{"formula": "La2YScO6", "sg": "P3m1", "xc": "DFT (PBEsol)", "remark": "doubtful", "formation energy [eV per atom]": -3.47}